Simulation summary

crystal & space group & theory & result \\
\hline
YMgZn$_{3}$ & Cmcm, no. 63 & r2SCAN & principal EFG component V$_{zz}$ at the Y site -3.68 ×10²¹ V/m²; η of the EFG at Y 0.43; principal EFG component V$_{zz}$ at the Mg site -0.87 ×10²¹ V/m²; η of the EFG at Mg 0.08; abs(C$_{Q}$) for Mg 4.21 MHz; highest-frequency Mg NQR line 1.26 MHz \\
SrSn$_{2}$ & R$\bar{3}$m, no. 166 & r2SCAN & principal EFG component V$_{zz}$ at the Sr site -3.00 ×10²¹ V/m²; η of the EFG at Sr 0.00; abs(C$_{Q}$) for Sr 22.2 MHz; highest-frequency Sr NQR line 3.69 MHz; principal EFG component V$_{zz}$ at the Sn site -12.6 ×10²¹ V/m²; η of the EFG at Sn 0.00 \\
YbNiCu4 & F-43m & r2SCAN & principal EFG component V$_{zz}$ at the Yb site 0.00 ×10²¹ V/m²; principal EFG component V$_{zz}$ at the Ni site 0.00 ×10²¹ V/m²; principal EFG component V$_{zz}$ at the Cu site -3.41 ×10²¹ V/m²; η of the EFG at Cu 0.00; abs(C$_{Q}$) for Cu 18.2 MHz; highest-frequency Cu NQR line 9.08 MHz \\
BaBeBr$_{4}$ & Pnna, no. 52 & r2SCAN+rVV10 & principal EFG component V$_{zz}$ at the Ba site 3.15 ×10²¹ V/m²; η of the EFG at Ba 0.55; abs(C$_{Q}$) for Ba 18.0 MHz; highest-frequency Ba NQR line 9.44 MHz; principal EFG component V$_{zz}$ at the Be site -0.054 ×10²¹ V/m²; η of the EFG at Be 0.51 \\
YCu2In & P63/mmc & r2SCAN & principal EFG component V$_{zz}$ at the Y site -0.85 ×10²¹ V/m²; η of the EFG at Y 0.00; principal EFG component V$_{zz}$ at the Cu site -1.12 ×10²¹ V/m²; η of the EFG at Cu 0.00; abs(C$_{Q}$) for Cu 5.97 MHz; highest-frequency Cu NQR line 2.99 MHz \\
Y$_{2}$Rh$_{4}$Ga$_{3}$ & Cmce, no. 64 & r2SCAN & principal EFG component V$_{zz}$ at the Y site -3.29 ×10²¹ V/m²; η of the EFG at Y 0.37 \\
Hf4SnGe & P4/mcc & r2SCAN & principal EFG component V$_{zz}$ at the Ge site 12.9 ×10²¹ V/m²; η of the EFG at Ge 0.00; abs(C$_{Q}$) for Ge 61.2 MHz; highest-frequency Ge NQR line 10.2 MHz \\
CrTiTaO$_{6}$ & P$\bar{3}$1c, no. 163 & r2SCAN+U & principal EFG component V$_{zz}$ at the O site 4.89 ×10²¹ V/m²; η of the EFG at O 0.58; abs(C$_{Q}$) for O 3.03 MHz; highest-frequency O NQR line 0.859 MHz \\
Sr$_{3}$TaAs$_{4}$ & Pnma, no. 62 & r2SCAN+rVV10 & principal EFG component V$_{zz}$ at the Ta site 12.7 ×10²¹ V/m²; η of the EFG at Ta 0.25; abs(C$_{Q}$) for Ta 975 MHz; highest-frequency Ta NQR line 208 MHz \\
Tl$_{2}$MnZr$_{2}$S$_{6}$ & C2/m, no. 12 & r2SCAN+rVV10 & principal EFG component V$_{zz}$ at the Zr site -0.66 ×10²¹ V/m²; η of the EFG at Zr 0.82; abs(C$_{Q}$) for Zr 2.82 MHz; highest-frequency Zr NQR line 0.768 MHz \\
BaNiIr$_{2}$ & R3m, no. 160 & r2SCAN & principal EFG component V$_{zz}$ at the Ba site -18.6 ×10²¹ V/m²; η of the EFG at Ba 0.00; abs(C$_{Q}$) for Ba 106 MHz; highest-frequency Ba NQR line 53.2 MHz; principal EFG component V$_{zz}$ at the Ni site 3.30 ×10²¹ V/m²; η of the EFG at Ni 0.00 \\
BaRh$_{2}$Sn$_{2}$ & Fddd, no. 70 & r2SCAN & principal EFG component V$_{zz}$ at the Sn site 22.8 ×10²¹ V/m²; η of the EFG at Sn 0.46 \\
Sr$_{2}$Pd$_{6}$ZnAs & C2/m, no. 12 & r2SCAN & principal EFG component V$_{zz}$ at the Sr site 0.64 ×10²¹ V/m²; η of the EFG at Sr 0.91; abs(C$_{Q}$) for Sr 4.75 MHz; highest-frequency Sr NQR line 0.737 MHz; principal EFG component V$_{zz}$ at the Zn site -11.0 ×10²¹ V/m²; η of the EFG at Zn 0.17 \\
C$_{2}$H$_{6}$NI$_{2}$ & P$\bar{1}$, no. 2 & r2SCAN+rVV10 & principal EFG component V$_{zz}$ at the N site -1.58 ×10²¹ V/m²; η of the EFG at N 0.76; abs(C$_{Q}$) for N 0.779 MHz; highest-frequency N NQR line 0.733 MHz \\
BaAg$_{2}$SnGe & P4/nmm, no. 129 & r2SCAN & principal EFG component V$_{zz}$ at the Ge site 2.06 ×10²¹ V/m²; η of the EFG at Ge 0.00; abs(C$_{Q}$) for Ge 9.78 MHz; highest-frequency Ge NQR line 1.63 MHz \\
CuGe$_{2}$SiP$_{4}$ & I$\bar{4}$2m, no. 121 & r2SCAN & principal EFG component V$_{zz}$ at the Cu site 0.94 ×10²¹ V/m²; η of the EFG at Cu 0.00; abs(C$_{Q}$) for Cu 4.98 MHz; highest-frequency Cu NQR line 2.49 MHz; principal EFG component V$_{zz}$ at the Ge site -0.80 ×10²¹ V/m²; η of the EFG at Ge 0.00 \\
Mg$_{2}$Ni$_{3}$P & P6$_{3}$/mmc, no. 194 & r2SCAN & principal EFG component V$_{zz}$ at the Mg site -1.48 ×10²¹ V/m²; η of the EFG at Mg 0.00; abs(C$_{Q}$) for Mg 7.13 MHz; highest-frequency Mg NQR line 2.14 MHz; principal EFG component V$_{zz}$ at the Ni site 3.82 ×10²¹ V/m²; η of the EFG at Ni 0.64 \\
ordered Ba$_{0.5}$Sr$_{1.5}$NpN$_{3}$ & C2/m, no. 12 & r2SCAN & principal EFG component V$_{zz}$ at the Ba site -33.9 ×10²¹ V/m²; η of the EFG at Ba 0.31; abs(C$_{Q}$) for Ba 194 MHz; highest-frequency Ba NQR line 98.3 MHz \\
SrCd$_{3}$Cl$_{8}$ & R$\bar{3}$m, no. 166 & r2SCAN+rVV10 & principal EFG component V$_{zz}$ at the Sr site 3.59 ×10²¹ V/m²; η of the EFG at Sr 0.00; abs(C$_{Q}$) for Sr 26.4 MHz; highest-frequency Sr NQR line 4.41 MHz; principal EFG component V$_{zz}$ at the Cd site 3.99 ×10²¹ V/m²; η of the EFG at Cd 0.45 \\
NbNi$_{15}$Sn$_{4}$ & P4/mmm, no. 123 & r2SCAN & principal EFG component V$_{zz}$ at the Nb site 2.81 ×10²¹ V/m²; η of the EFG at Nb 0.00; abs(C$_{Q}$) for Nb 21.8 MHz; highest-frequency Nb NQR line 3.63 MHz \\
CaTaIr$_{2}$ & P4/mmm, no. 123 & r2SCAN & principal EFG component V$_{zz}$ at the Ca site -3.42 ×10²¹ V/m²; η of the EFG at Ca 0.00; abs(C$_{Q}$) for Ca 3.37 MHz; highest-frequency Ca NQR line 0.723 MHz \\
LaCuSnSeS$_{2}$ & Cmcm, no. 63 & r2SCAN & principal EFG component V$_{zz}$ at the La site 4.13 ×10²¹ V/m²; η of the EFG at La 0.03; abs(C$_{Q}$) for La 20.6 MHz; highest-frequency La NQR line 4.41 MHz; principal EFG component V$_{zz}$ at the Cu site 2.11 ×10²¹ V/m²; η of the EFG at Cu 0.87 \\
C7H4O6Ru & P21/c & r2SCAN+rVV10 & principal EFG component V$_{zz}$ at the Ru site -9.39 ×10²¹ V/m²; η of the EFG at Ru 0.85; abs(C$_{Q}$) for Ru 104 MHz; highest-frequency Ru NQR line 28.3 MHz \\
Mg$_{4}$RhPtSi$_{2}$ & P$\bar{6}$m2, no. 187 & r2SCAN & principal EFG component V$_{zz}$ at the Rh site 4.42 ×10²¹ V/m²; η of the EFG at Rh 0.00 \\